We ran PET-OMat-S (machine-learned potential) on SrNiCuSi (space group P-6m2) and found that its wavenumber of the lowest-lying optical phonon at the Brillouin zone centre (negative if imaginary) is 46.47 cm^-1.

We ran r²SCAN+rVV10 on Fe at the Pt position in 1T-PtS2 (5.56% Fe doping) (remark: doubtful: the moment doesn't fit the electron count, so bands are partly filled on this k-mesh) and found that its total spin moment m_s of the cell is 0.955 Bohr magnetons and its max. atomic spin moment m_s is 1.165 Bohr magnetons.

When the IrRh2Co4 (100) surface (space group C2/m) (12.7 Å slab) is calculated with PBEsol, the WF is 4.75 eV.

We ran PBEsol on AgCu3 (space group C2/m) and found that its D(E) averaged from about 0.4 eV below to about 0.4 eV above E_F is 0.291 states/eV per atom.

We ran PBEsol on Zr at the Y position (15-fold site) in Y3Pd2Si3 (space group P21/m) (1 out of 12) and found that its D(E) averaged from about 0.4 eV below to about 0.4 eV above E_F is 0.532 states/eV per atom.

We ran LAK on a neutral Ti-on-Ag antisite in Ti2AgAl3 (space group P3m1) (24-atom cell) and found that its D(E) averaged from about 0.4 eV below to about 0.4 eV above E_F is 0.655 states/eV per atom.

We ran AM05 on FePdAl2 (space group P4/mmm) and found that its D(E) averaged from about 0.4 eV below to about 0.4 eV above E_F is 0.435 states/eV per atom.

We ran SCAN+rVV10 on Sn4Hg2Se2STe3 (space group Pm) (remark: doubtful: it includes the strain energy of another functional's geometry) and found that its mixing enthalpy with respect to Pm Sn4Hg2S3Te3 and Pm Sn4Hg2Se3Te3 is -0.883 meV per atom.

We ran TPSS on Na3PS4 (space group Pmn21) and found that its 50th-percentile optical transition energy is 7.606 eV.

When GeSbTe3 (space group R3m) is calculated with LDA, the atomic volume is 28.2 A^3/atom.

When a film, in (10-10) orientation, of Pt (thickness ~10 Å, Rh replacing the outermost Pt atoms) is calculated with HSE06, the D(E) averaged from about 0.2 eV below to about 0.2 eV above E_F is 1.008 states/eV per atom.

We ran r²SCAN+SOC on Hf6NO (space group P-31c) and found that its D(E) averaged from about 0.4 eV below to about 0.4 eV above E_F is 0.487 states/eV per atom.

We ran r²SCAN on neutral H at an interstitial site in K2PtCl6-type Rb2ZrCl6 (periodic cell with 36 atoms) and found that its max. atomic spin moment m_s is 0.353 Bohr magnetons.

When the PbSe2 (110) surface (space group Pa-3) (5.1 Å slab) is calculated with HSE12 (remark: doubtful: it includes the strain energy of another functional's geometry), the γ_surf is 0.19 J/m^2.

We ran N12 on a neutral Si vacancy in Sc2Co2Si (space group C2/m) (pure-element reservoirs, 35-atom supercell) (remark: doubtful: it includes the strain energy of another functional's geometry) and found that its ΔE_f is 3.97 eV.

When the YScSb (100) surface (space group P4/nmm) (10.7 Å slab) is calculated with HSE03, the WF is 3.54 eV.

We ran r²SCAN+SOC on the BaPdSi3 (100) surface (space group I4mm) (6.6 Å slab) and found that its D(E) averaged from about 0.2 eV below to about 0.2 eV above E_F is 0.529 states/eV per atom.

We ran HSE06 on a film, in (10-10) orientation, of SrAl (thickness ~12 Å, In replacing the outermost Al atoms) and found that its D(E) averaged from about 0.2 eV below to about 0.2 eV above E_F is 0.785 states/eV per atom.

We ran r²SCAN-L on Au13Cu3 (space group Amm2) and found that its D(E) averaged from about 0.4 eV below to about 0.4 eV above E_F is 0.271 states/eV per atom.

When Cs3KNiO4 (space group Cm) is calculated with HSE06, the average distance from Cs to its 4 nearest neighbors is 2.962 angstrom and the average distance from K to its 4 nearest neighbors is 2.685 angstrom.

When a neutral In vacancy in InCoSb (space group F-43m) (24-atom cell) is calculated with HSE06, the D(E) averaged from about 0.4 eV below to about 0.4 eV above E_F is 0.549 states/eV per atom.

When Al substituting for Ni (site 1 of 3) in Mg3Ni5O8 (space group R-3m) (1 in 10) is calculated with PBEsol (remark: not the ground state), the max. atomic spin moment m_s is 1.553 Bohr magnetons.

We ran WC on the LaCrAs2 (11-20) surface (space group R-3m) (4.0 Å slab) and found that its WF is 3.35 eV.

We ran HSE06 on Nb substituting for Ta (site 1 of 2) in HfTa3C4 (space group I4/mmm) (1 in 12) (remark: doubtful: it includes the strain energy of another functional's geometry) and found that its substitutional energy is 0.10 eV.